Simulation summary

* LiPd (P-6m2, #187): r²SCAN ρel-ph (T = 300 K, lowest-resistivity direction) 2.24 uOhm cm
* Zr2BI2 (P-3m1, #164): GGA-PBEsol ρel-ph (T = 300 K, lowest-resistivity direction) 25.97 uOhm cm, maximum-to-minimum directional resistivity ratio 24.68, Ziman resistivity ρe-ph at T = 77 K 4.71 uOhm cm, temperature coefficient of the phonon-limited resistivity at room temperature 0.41 % per K, electron momentum relaxation time at room temperature (Drude model) 12.8 fs, PBEsol plasma energy 3.16 eV
* SrPtAl2Si (I4mm, #107): GGA-PBEsol ρel-ph (T = 300 K, lowest-resistivity direction) 15.49 uOhm cm, maximum-to-minimum directional resistivity ratio 1.45, Ziman resistivity ρe-ph at T = 77 K 2.24 uOhm cm, temperature coefficient of the phonon-limited resistivity at room temperature 0.38 % per K, electron momentum relaxation time at room temperature (Drude model) 12.3 fs, PBEsol plasma energy 4.80 eV
* LiPt2 (Fd-3m, #227): GGA-PBEsol ρel-ph (T = 300 K, lowest-resistivity direction) 14.94 uOhm cm, maximum-to-minimum directional resistivity ratio 1.00, Ziman resistivity ρe-ph at T = 77 K 3.05 uOhm cm, temperature coefficient of the phonon-limited resistivity at room temperature 0.35 % per K, electron momentum relaxation time at room temperature (Drude model) 10.5 fs, PBEsol plasma energy 5.58 eV
* La2CF (R-3m, #166): GGA-PBEsol ρel-ph (T = 300 K, lowest-resistivity direction) 25.80 uOhm cm, maximum-to-minimum directional resistivity ratio 1.22, Ziman resistivity ρe-ph at T = 77 K 3.57 uOhm cm, temperature coefficient of the phonon-limited resistivity at room temperature 0.39 % per K, electron momentum relaxation time at room temperature (Drude model) 9.4 fs, PBEsol plasma energy 4.36 eV
* VGa3 (I4/mmm, #139): GGA-PBEsol ρel-ph (T = 300 K, lowest-resistivity direction) 25.20 uOhm cm, maximum-to-minimum directional resistivity ratio 1.23, Ziman resistivity ρe-ph at T = 77 K 2.87 uOhm cm, temperature coefficient of the phonon-limited resistivity at room temperature 0.39 % per K, electron momentum relaxation time at room temperature (Drude model) 63.6 fs, PBEsol plasma energy 1.64 eV
* Zr4C3O (Pm-3m, #221): GGA-PBEsol ρel-ph (T = 300 K, lowest-resistivity direction) 18.96 uOhm cm, maximum-to-minimum directional resistivity ratio 1.00, Ziman resistivity ρe-ph at T = 77 K 1.51 uOhm cm, temperature coefficient of the phonon-limited resistivity at room temperature 0.462 % per K, electron momentum relaxation time at room temperature (Drude model) 9.8 fs, PBEsol plasma energy 5.13 eV
* Pd5CdP (P4/mmm, #123): GGA-PBEsol ρel-ph (T = 300 K, lowest-resistivity direction) 9.59 uOhm cm, maximum-to-minimum directional resistivity ratio 1.19, Ziman resistivity ρe-ph at T = 77 K 1.78 uOhm cm, temperature coefficient of the phonon-limited resistivity at room temperature 0.36 % per K, electron momentum relaxation time at room temperature (Drude model) 22.1 fs, PBEsol plasma energy 4.54 eV
* Lu4PNCl4 (P-3m1, #164): r²SCAN ρel-ph (T = 300 K, lowest-resistivity direction) 32.30 uOhm cm, maximum-to-minimum directional resistivity ratio 343.43, ρph(77 K) from Ziman's formula with r2SCAN 8.61 uOhm cm, temperature coefficient of resistivity (TCR) due to electron-phonon scattering at room temperature, calculated with r2SCAN 0.364 % per K, Drude mean free time of electrons at room temperature from the r2SCAN functional 7.9 fs, intraband plasma energy at the r2SCAN level 3.58 eV
* Cu3In2Al (P6/mmm, #191): GGA-PBEsol ρel-ph (T = 300 K, lowest-resistivity direction) 6.49 uOhm cm, maximum-to-minimum directional resistivity ratio 1.71, Ziman resistivity ρe-ph at T = 77 K 1.57 uOhm cm, temperature coefficient of the phonon-limited resistivity at room temperature 0.356 % per K, electron momentum relaxation time at room temperature (Drude model) 13.8 fs, PBEsol plasma energy 6.28 eV
* LaIn2Sn (P4/mmm): GGA-PBEsol ρel-ph (T = 300 K, lowest-resistivity direction) 13.21 uOhm cm, maximum-to-minimum directional resistivity ratio 1.09, Ziman resistivity ρe-ph at T = 77 K 2.94 uOhm cm, temperature coefficient of the phonon-limited resistivity at room temperature 0.343 % per K, electron momentum relaxation time at room temperature (Drude model) 9.0 fs, PBEsol plasma energy 6.22 eV
* YThS2 (R-3m): GGA-PBEsol ρel-ph (T = 300 K, lowest-resistivity direction) 11.89 uOhm cm, maximum-to-minimum directional resistivity ratio 1.03, 300 K nanowire resistivity for a square cross section 8 nm on a side 24.1 uOhm cm
* KSc3Bi2Te2 (R-3m, #166): GGA-PBEsol ρel-ph (T = 300 K, lowest-resistivity direction) 37.39 uOhm cm, maximum-to-minimum directional resistivity ratio 5.46, Ziman resistivity ρe-ph at T = 77 K 8.42 uOhm cm, temperature coefficient of the phonon-limited resistivity at room temperature 0.36 % per K, electron momentum relaxation time at room temperature (Drude model) 27.4 fs, PBEsol plasma energy 1.86 eV
* AcRhIn5 (P4/mmm, #123): GGA-PBEsol ρel-ph (T = 300 K, lowest-resistivity direction) 13.31 uOhm cm, maximum-to-minimum directional resistivity ratio 1.47, Ziman resistivity ρe-ph at T = 77 K 3.10 uOhm cm, temperature coefficient of the phonon-limited resistivity at room temperature 0.34 % per K, electron momentum relaxation time at room temperature (Drude model) 14.2 fs, PBEsol plasma energy 4.81 eV
* Pt5HgAs (P4/mmm, #123): GGA-PBEsol ρel-ph (T = 300 K, lowest-resistivity direction) 14.70 uOhm cm, maximum-to-minimum directional resistivity ratio 1.08, Ziman resistivity ρe-ph at T = 77 K 3.13 uOhm cm, temperature coefficient of the phonon-limited resistivity at room temperature 0.35 % per K, electron momentum relaxation time at room temperature (Drude model) 15.6 fs, PBEsol plasma energy 4.56 eV
* LuAg4In (F-43m, #216): GGA-PBEsol ρel-ph (T = 300 K, lowest-resistivity direction) 35.21 uOhm cm, maximum-to-minimum directional resistivity ratio 1.00, Ziman resistivity ρe-ph at T = 77 K 7.86 uOhm cm, temperature coefficient of the phonon-limited resistivity at room temperature 0.34 % per K, electron momentum relaxation time at room temperature (Drude model) 25.7 fs, PBEsol plasma energy 2.33 eV
* Hf3HgB4 (R-3m, #166): r²SCAN ρel-ph (T = 300 K, lowest-resistivity direction) 17.30 uOhm cm, maximum-to-minimum directional resistivity ratio 3.70, ρph(77 K) from Ziman's formula with r2SCAN 3.95 uOhm cm, temperature coefficient of resistivity (TCR) due to electron-phonon scattering at room temperature, calculated with r2SCAN 0.383 % per K, Drude mean free time of electrons at room temperature from the r2SCAN functional 14.9 fs, intraband plasma energy at the r2SCAN level 3.79 eV
* YTe (P63/mmc, #194): r²SCAN ρel-ph (T = 300 K, lowest-resistivity direction) 32.47 uOhm cm, maximum-to-minimum directional resistivity ratio 1.71, ρph(77 K) from Ziman's formula with r2SCAN 8.85 uOhm cm, temperature coefficient of resistivity (TCR) due to electron-phonon scattering at room temperature, calculated with r2SCAN 0.35 % per K, Drude mean free time of electrons at room temperature from the r2SCAN functional 9.2 fs, intraband plasma energy at the r2SCAN level 3.43 eV
* Hf2SiAsTe2 (P-4m2): GGA-PBEsol ρel-ph (T = 300 K, lowest-resistivity direction) 11.18 uOhm cm, maximum-to-minimum directional resistivity ratio 10.11, Ziman resistivity ρe-ph at T = 77 K 2.25 uOhm cm, temperature coefficient of the phonon-limited resistivity at room temperature 0.378 % per K, electron momentum relaxation time at room temperature (Drude model) 20.9 fs, PBEsol plasma energy 3.82 eV
* CaSn2 (P63mc, #186): GGA-PBEsol ρel-ph (T = 300 K, lowest-resistivity direction) 44.51 uOhm cm, maximum-to-minimum directional resistivity ratio 1.30, Ziman resistivity ρe-ph at T = 77 K 9.76 uOhm cm, temperature coefficient of the phonon-limited resistivity at room temperature 0.347 % per K, electron momentum relaxation time at room temperature (Drude model) 35.7 fs, PBEsol plasma energy 1.69 eV
* RhAuZn2 (P4/mmm, #123): GGA-PBEsol ρel-ph (T = 300 K, lowest-resistivity direction) 8.18 uOhm cm, maximum-to-minimum directional resistivity ratio 1.25, Ziman resistivity ρe-ph at T = 77 K 1.74 uOhm cm, temperature coefficient of the phonon-limited resistivity at room temperature 0.35 % per K, electron momentum relaxation time at room temperature (Drude model) 17.2 fs, PBEsol plasma energy 5.70 eV
* Zr2SiSb3 (P-4m2, #115): GGA-PBEsol ρel-ph (T = 300 K, lowest-resistivity direction) 19.58 uOhm cm, maximum-to-minimum directional resistivity ratio 4.99, Ziman resistivity ρe-ph at T = 77 K 4.05 uOhm cm, temperature coefficient of the phonon-limited resistivity at room temperature 0.37 % per K, electron momentum relaxation time at room temperature (Drude model) 16.3 fs, PBEsol plasma energy 3.35 eV
* CaMgPd (P-62m, #189): GGA-PBEsol ρel-ph (T = 300 K, lowest-resistivity direction) 8.54 uOhm cm, maximum-to-minimum directional resistivity ratio 1.10, Ziman resistivity ρe-ph at T = 77 K 1.49 uOhm cm, temperature coefficient of the phonon-limited resistivity at room temperature 0.36 % per K, electron momentum relaxation time at room temperature (Drude model) 29.9 fs, PBEsol plasma energy 4.31 eV
* Th3Al3Si (Imm2, #44): GGA-PBEsol ρel-ph (T = 300 K, lowest-resistivity direction) 29.69 uOhm cm, maximum-to-minimum directional resistivity ratio 3.45, Ziman resistivity ρe-ph at T = 77 K 8.17 uOhm cm, temperature coefficient of the phonon-limited resistivity at room temperature 0.36 % per K, electron momentum relaxation time at room temperature (Drude model) 13.2 fs, PBEsol plasma energy 2.89 eV
* AlB2-type YB2: GGA-PBEsol ρel-ph (T = 300 K, lowest-resistivity direction) 12.05 uOhm cm, maximum-to-minimum directional resistivity ratio 1.21, 300 K nanowire resistivity for a square cross section 8 nm on a side 23.6 uOhm cm
* Zr3Re2In (P4/mmm, #123): GGA-PBEsol ρel-ph (T = 300 K, lowest-resistivity direction) 21.68 uOhm cm, maximum-to-minimum directional resistivity ratio 2.51, Ziman resistivity ρe-ph at T = 77 K 4.33 uOhm cm, temperature coefficient of the phonon-limited resistivity at room temperature 0.36 % per K, electron momentum relaxation time at room temperature (Drude model) 10.4 fs, PBEsol plasma energy 4.17 eV
* ScAg2 (I4/mmm, #139): r²SCAN ρel-ph (T = 300 K, lowest-resistivity direction) 8.99 uOhm cm, maximum-to-minimum directional resistivity ratio 1.10, ρph(77 K) from Ziman's formula with r2SCAN 1.57 uOhm cm, temperature coefficient of resistivity (TCR) due to electron-phonon scattering at room temperature, calculated with r2SCAN 0.36 % per K, Drude mean free time of electrons at room temperature from the r2SCAN functional 26.9 fs, intraband plasma energy at the r2SCAN level 4.43 eV
* LiPt2Ga (I4/mmm, #139): GGA-PBEsol ρel-ph (T = 300 K, lowest-resistivity direction) 2.90 uOhm cm, maximum-to-minimum directional resistivity ratio 1.48, Ziman resistivity ρe-ph at T = 77 K 0.68 uOhm cm, temperature coefficient of the phonon-limited resistivity at room temperature 0.36 % per K, electron momentum relaxation time at room temperature (Drude model) 25.6 fs, PBEsol plasma energy 7.19 eV
* ScCoAl5 (P4/mmm): GGA-PBEsol ρel-ph (T = 300 K, lowest-resistivity direction) 8.95 uOhm cm, maximum-to-minimum directional resistivity ratio 2.21, Ziman resistivity ρe-ph at T = 77 K 0.94 uOhm cm, temperature coefficient of the phonon-limited resistivity at room temperature 0.40 % per K, electron momentum relaxation time at room temperature (Drude model) 22.6 fs, PBEsol plasma energy 4.45 eV
* L12 TaRh3 (Pm-3m): GGA-PBEsol ρel-ph (T = 300 K, lowest-resistivity direction) 8.09 uOhm cm, maximum-to-minimum directional resistivity ratio 1.00, Ziman resistivity ρe-ph at T = 77 K 1.00 uOhm cm, temperature coefficient of the phonon-limited resistivity at room temperature 0.37 % per K, electron momentum relaxation time at room temperature (Drude model) 19.2 fs, PBEsol plasma energy 5.61 eV
* TiB (Cmcm, #63): r²SCAN ρel-ph (T = 300 K, lowest-resistivity direction) 8.86 uOhm cm, maximum-to-minimum directional resistivity ratio 2.85, ρph(77 K) from Ziman's formula with r2SCAN 0.66 uOhm cm, temperature coefficient of resistivity (TCR) due to electron-phonon scattering at room temperature, calculated with r2SCAN 0.472 % per K, Drude mean free time of electrons at room temperature from the r2SCAN functional 14.7 fs, intraband plasma energy at the r2SCAN level 4.72 eV
* Pd3In4 (P4/mmm): GGA-PBEsol ρel-ph (T = 300 K, lowest-resistivity direction) 12.36 uOhm cm, maximum-to-minimum directional resistivity ratio 1.04, Ziman resistivity ρe-ph at T = 77 K 2.76 uOhm cm, temperature coefficient of the phonon-limited resistivity at room temperature 0.34 % per K, electron momentum relaxation time at room temperature (Drude model) 7.7 fs, PBEsol plasma energy 7.07 eV